First-principles data

Calculations on Cs2PdTe2 in Immm with RS-DDH+SOC yield a calculated band gap of 1.40 eV.

With r2SCAN meta-GGA, we obtain for TaIr2Cu in I4/mmm (-1.6% biaxial strain in the (001) plane) a calculated band gap of 0.00 eV.

With r2SCAN meta-GGA, we obtain for MgZr₃ in I4/mmm, no. 139 a calculated band gap of 0.00 eV.

Calculations on MoRuP in P-62m, no. 189 with GGA-PBEsol yield a calculated band gap of 0.00 eV. Experimentally, MoRuP (Co2P type, Pnma) has a band gap of 0 eV (a metal, no gap).

Calculations on Sr₈Co₃Ru in Pm-3m, no. 221 with PBEsol+SOC yield a calculated band gap of 0.00 eV.

With HSEsol, we obtain for ordered K₁.₅Na₀.₅Se in P-4m2, no. 115 (same cell size and shape as K₃NaTe₂) a calculated band gap of 2.37 eV.

Calculations on Na₂BeGeSe₃S in P1, no. 1 (biaxially strained by +0.75% in the (001) plane) with r2SCAN meta-GGA yield a calculated band gap of 2.59 eV.

With DSH, we obtain for Al₅PAsSb₃ in Imm2, no. 44 (external pressure of 1 GPa) a calculated band gap of 1.73 eV.

Calculations on LuMgNO in P4/mmm, no. 123 (biaxially strained by +1% in the (110) plane) with rev-vdW-DF2 yield a calculated band gap of 0.94 eV.

With MS0, we obtain for ZrS₂ in R-3m, no. 166 (biaxially strained by -1% in the (0001) plane) a calculated band gap of 1.28 eV. Experimentally, unstrained ZrS2 (phase not stated) has a band gap of 1.68 eV (indirect).

Calculations on VWMo2Si8 in P4/mmm with HSE06 hybrid DFT yield a calculated band gap of 0.00 eV.

Calculations on CaHfO₃ in R3c, no. 161 with PBEsol0 yield a calculated band gap of 7.14 eV.